DFT results

* diamond-cubic germanium, Ru_i center: r2SCAN (remark: this charge state isn't settled) closest ruthenium–germanium distance, charge state 0 2.41 Å